We ran r2SCAN on Fe6SnSi [P4/mmm] and found that its total magnetic moment per atom is 1.89 Bohr magnetons per atom.